{"compound": "orthorhombic Re2S2TeSe", "space_group": "Imm2", "method": "r2SCAN-L", "remark": "doubtful: it includes the strain energy of another functional's geometry", "ΔEf [eV/atom]": -0.5}
{"compound": "trigonal Fe3Al2Ge", "space_group": "P-3m1", "method": "PET-OMat-S (machine-learned potential)", "ΔEf [eV/atom]": -0.3}